Calculated properties

compound, symmetry, system, method, remark, density of states within about 0.2 eV of the Fermi level [states/eV per atom]
tetragonal SbScSe (110), P4/nmm, 13.4 Å film, PBEsol, doubtful, 0.507
tetragonal InPd2Zr3 (110), P4/mmm, 8.9 Å film, mTASK, -, 0.911